compound; theory; remark; result
substitutional Ti atom in the top layer of Al(111); RPBE on rescaled rev-vdW-DF2 geometries; the same calculation in rev-vdW-DF2 missed its lab check on pure metals; "substitution energy (Ti taken from solid Ti, Al returned to solid Al) -0.66 eV; segregation energy (from the like site 4.7 Å deep, negative if this site is favored) 0.54 eV"
Ir(211) (stepped surface) with Cu on one top-plane Ir site; BEEF-vdW on rescaled rev-vdW-DF2 geometries; the same calculation in rev-vdW-DF2 missed its lab check on pure metals; "substitution energy (Cu taken from solid Cu, Ir returned to solid Ir) -0.47 eV; segregation energy (from the like site 4.6 Å deep, negative if this site is favored) -1.03 eV"